formula & method & remark & reaction energy (each species adsorbed separately) [eV] \\
\hline
the reaction MoCp2* → Mo(Cp)* + (Cp)* on Si-terminated tetragonal MoSi2(112) & rev-vdW-DF2 & this method puts whole depositions too far uphill; the surface itself rearranges & -1.89 \\